TaS2 on 4H-SiC(000-1) by r²SCAN → γ_int 1.44 J/m²
MoP/c-BN (110) by r²SCAN → γ_int 4.47 J/m²